First-principles data

Formula	Space group	System	Functional	Remark	Highest optical phonon frequency at Γ [cm^-1]
Cu2InLaO4	C2/m	(001)-plane biaxial strain: +2%	r2SCAN meta-GGA	without LO-TO splitting	640
cubic potassium antimonide	-	-	DFT (PBE)	without LO-TO splitting	112
CaCuOS	Pmmm	-	MACE-MPA-0 (machine-learned potential)	without LO-TO splitting	424
NiRu5Ta2Ti2	P4mm	-	PET-OMat-S (machine-learned potential)	without LO-TO splitting	276